Within r²SCAN with HSE06 band edges, a missing magnesium atom in Ca<sub>2</sub>MgO<sub>3</sub> (space group P-3m1) (at the chemical potential limit most favorable to the defect) is found to have a ΔE<sub>f</sub>(q = +2) with the Fermi energy at the VBM of 3.46 eV, a ΔE<sub>f</sub>(q = -1) with the Fermi energy at the VBM of 4.47 eV and a ΔE<sub>f</sub>(q = -2) with the Fermi energy at the VBM of 6.11 eV.
Within r²SCAN with HSE06 band edges, Cl on O's site in tetragonal LaOF (space group P4/nmm) (in the growth that favours it most) is found to have a ΔE<sub>f</sub>(q = +1) with the Fermi energy at the VBM of -2.33 eV, a ΔE<sub>f</sub>(q = 0) with the Fermi energy at the VBM of 2.94 eV and a ΔE<sub>f</sub>(q = -1) with the Fermi energy at the VBM of 8.46 eV.
Within r²SCAN+rVV10 with HSE06 band edges, Li on Zn's site in MgZnSe2 (space group I-42d) (in the growth that favours it most) (remark: further charges may be stable) is found to have a ΔE<sub>f</sub>(q = +1) with the Fermi energy at the VBM of 1.42 eV, a ΔE<sub>f</sub>(q = 0) with the Fermi energy at the VBM of 1.03 eV and a ΔE<sub>f</sub>(q = -1) with the Fermi energy at the VBM of 1.64 eV.
A hydrogen interstitial in Mg<sub>3</sub>HgS<sub>4</sub> (space group Pmn2<sub>1</sub>) (at the chemical potential limit most favorable to the defect) was studied in r²SCAN with HSE06 band edges, where its ΔE<sub>f</sub>(q = +1) with the Fermi energy at the VBM equals -0.47 eV and its ΔE<sub>f</sub>(q = -1) with the Fermi energy at the VBM equals 4.67 eV.
Within r²SCAN with HSE06 band edges, chlorine on the oxygen site in Pb(OH)I (space group Pnma) (host decomposition products as atomic reservoirs) is found to have a ΔE<sub>f</sub>(q = +1) with the Fermi energy at the VBM of 0.50 eV, a ΔE<sub>f</sub>(q = 0) with the Fermi energy at the VBM of 3.18 eV and a ΔE<sub>f</sub>(q = -1) with the Fermi energy at the VBM of 4.75 eV.
Lanthanum on the strontium site in SrTeO<sub>4</sub> (space group Pbcn) (at the chemical potential limit most favorable to the defect) was studied in r²SCAN with HSE06 band edges, where its ΔE<sub>f</sub>(q = +1) with the Fermi energy at the VBM equals -2.51 eV and its ΔE<sub>f</sub>(q = -1) with the Fermi energy at the VBM equals 5.00 eV.
F on Te's site in Zn2TeSe (space group R3m) (in the growth that favours it most) was studied in r²SCAN+rVV10 with HSE06 band edges, where its ΔE<sub>f</sub>(q = +1) with the Fermi energy at the VBM equals 0.53 eV and its ΔE<sub>f</sub>(q = -1) with the Fermi energy at the VBM equals 2.98 eV.
A missing titanium atom in Cs<sub>3</sub>LiTi<sub>7</sub>O<sub>16</sub> (space group P1) (1a site, fractional coordinates 0.2, 0.1, 0.62, growth limit where the defect forms most readily) was studied in r²SCAN with HSE06 band edges, where its ΔE<sub>f</sub>(q = +4) with the Fermi energy at the VBM equals 2.21 eV, its ΔE<sub>f</sub>(q = +3) with the Fermi energy at the VBM equals 2.25 eV, its ΔE<sub>f</sub>(q = +1) with the Fermi energy at the VBM equals 4.10 eV, its ΔE<sub>f</sub>(q = 0) with the Fermi energy at the VBM equals 5.45 eV, its ΔE<sub>f</sub>(q = -1) with the Fermi energy at the VBM equals 6.86 eV and its ΔE<sub>f</sub>(q = -4) with the Fermi energy at the VBM equals 12.28 eV.